According to transition-state theory with Eckart tunneling on ωB97M-V//ωB97X-D3(BJ), GaH(CH3)2 + AlH3 → GaH2(CH3) + AlH2(CH3) (gas-phase ligand exchange) (remark: not checked against measurements; in ωB97M-V at 300 °C it's limited by collisions, so only an upper bound; overstated, as the saddle lies below the reactants) has a log10 of the rate constant in cm³ molecule⁻¹ s⁻¹ (100 °C, high-pressure limit) of -9.3, a log10 of the rate constant in cm³ molecule⁻¹ s⁻¹ (200 °C, high-pressure limit) of -9.3, a log10 of the rate constant in cm³ molecule⁻¹ s⁻¹ (300 °C, high-pressure limit) of -9.4 and a log10 of the rate constant in cm³ molecule⁻¹ s⁻¹ (400 °C, high-pressure limit) of -9.6.

At the transition-state theory on RPBE//r²SCAN+rVV10 level, the ligand transfer F* + TiCl4 → Cl* + TiFCl3, which hands Cl to a top Zr atom (originally bonded to 6 F) on β-ZrF4(-111) (1.80 nm² cell) (remark: r2SCAN+rVV10 missed its lab check on barriers; a higher saddle may lie on the way; the products lie above the transition state) shows a log10 of the rate of crossing the barrier in s⁻¹ (from the gas at 1 Torr, per free site, 150 °C) of -7.4, a log10 of the rate of crossing the barrier in s⁻¹ (from the gas at 1 Torr, per free site, 250 °C) of -5.8 and a log10 of the rate of crossing the barrier in s⁻¹ (from the gas at 1 Torr, per free site, 350 °C) of -4.8.

At the r²SCAN-D4/SMD//B3LYP-D4 level, the neutral aqueous hydrolysis of Si(OH)3-F at the Si–F bond (associative mechanism in pure water, 2 extra explicit H2O, alternative to the lowest-energy path found) (remark: this method missed its lab check) shows a Gibbs energy barrier at 25 °C (largest rise from the reactants or any minimum reached first) of 74.4 kJ/mol.

According to r²SCAN+rVV10, a gain peak (mostly the C-H stretch of CH bonded to two C and Ru) in the infrared difference spectrum (after less before, reacting groups only, field normal to the surface, 20 cm-1 line width) of the step RuCp2 → Ru(C5H5)* + C5H5* on clean Rh(111) (supercell cross-section 1.0 nm²) (remark: not checked against measurements; the product may have lower forms) has an infrared intensity gained (per cell, as that of one line of the same height) of 2.0 km/mol.

At the HSE06 hybrid DFT level, Pt incorporated on the Ga sublattice in ZnInGaO4 in #160 (off-center platinum in the -1 charge state, ordered host model) (remark: its small supercell probably lowers the symmetry) shows an on-site force constant of Pt (softest direction) of 11.0 eV/Å², an on-site force constant of Pt (intermediate direction) of 32.0 eV/Å² and an on-site force constant of Pt (stiffest direction) of 35.0 eV/Å².

At the r²SCAN molecular dynamics level, the recoil ejection of O from the surface of initially bare Ru(10-10), then modified (added O: 17.4 per nm²) (kick along the outward normal to the O atom, which has 2 O-Ru bonds to the surface and is outermost, 0.92 nm² cell at 0 K) (remark: this method missed its lab check on differences between elements' cohesive energies) shows a threshold recoil energy of 6.57 eV and a ratio of the threshold recoil energy to the frozen-atom removal energy of 1.10.

At the RPBE//rev-vdW-DF2 level, CH3N(CH3)CH2CHN(CH3)CH3(a) → CH3N(CH3)CHCH2(a) + N(CH3)2(a) at the Al-terminated NiAl(100) surface (remark: not checked against measurements) shows a reaction energy (each species adsorbed separately) of -1.63 eV.

According to ωB97M-V/SMD//B3LYP-D4, Int2 (TiF3-OTi(OH)3 + HCl, Ti–O cleavage, TiO2 cluster model, aq.) (3 further explicit waters, etchant at 1 mol/L, its parts already together, a path on which the metal first binds the new group; at this point: with the bond whole and a new group other than water on the metal) (remark: a structure keeps a stray imaginary mode) has a Ti-O Wiberg bond order (bond to the leaving group) of 0.51 and a Ti-Cl Wiberg bond order (new bond) of 0.77.